Simulation summary

formula, symmetry, system, theory, ΔE vs. the undeformed cell [meV per atom], avg. in-plane stress (+ = tension) [GPa]
ordered Sn0.125Si0.875, P-4m2, -1.2% biaxial strain in the (001) plane, GFN1-xTB (tight binding), 2.513, -1.421